Computed values

r²SCAN run on LaCoN3 (C2/m) finished: E_form = -0.6 eV/atom
HSE run on Cs2Zn3SiP4 (C222) finished: calculated bandgap energy = 1.3 eV
PBEsol+DMFT at 600 K with U = 6 eV, paramagnetic run on ZnAl4TcS8 (Pmn2_1), u: 6.0, double counting: following, kelvin: 600 finished: DMFT gap in the paramagnetic phase = 0.3 eV, largest long-lived local moment of the paramagnet along a single axis from dynamical mean-field theory = 0.9 μB, largest instantaneous local magnetic moment along one axis from DMFT = 1.53 μB
r²SCAN run on LiBe4AlN4 (P2/c) finished: E_form = -1.2 eV/atom
rev-vdW-DF2 run on GeS2 (P4_2/nmc) finished: magnetic moment = 0.0 μ_B/atom
HSE run on NaSrSb (F-43m) finished: calculated direct gap Eg^dir = 2.30 eV
HSE run on Be2(BO3)(HF2) (R32) finished: calculated direct gap Eg^dir = 7.98 eV
r²SCAN run on K3MnSe4 (I-43m) finished: atomic volume = 31 Å^3/atom
r²SCAN run on MnFe2Ir3 (P-3m1) (remark: the magnetic order is undecided) finished: magnetic moment = 0.7 μ_B/atom
r²SCAN+U run on Ra2BiCoO6 (C2/m) finished: atomic volume = 15 Å^3/atom
GGA-PBE run on MgC2 (P4_2/mnm) finished: calculated bandgap energy = 2.6 eV
r²SCAN run on LaRhSb (P6_3/mmc) finished: ρ_calc = 8.03 g cm⁻³, energy relative to competing phases = 24 meV/atom, cohesion energy = 5.05 eV/atom, electronic DOS g(EF) = 0.85 per eV per atom
HSEsol run on CsAu3S2 (R-3m) finished: calculated direct gap Eg^dir = 2.61 eV, calculated E_gap with SO coupling = 2.30 eV, ρ_calc = 6.66 g cm⁻³, energy relative to competing phases = 17 meV/atom
r²SCAN run on NaCu3O2 (Ibam) finished: E_form = -0.8 eV/atom
r²SCAN run on GdO(OH) (P-421m) finished: magnetic moment = 0.0 μ_B/atom
r²SCAN run on Li2CaBeN2 (P2_1) finished: atomic volume = 11 Å^3/atom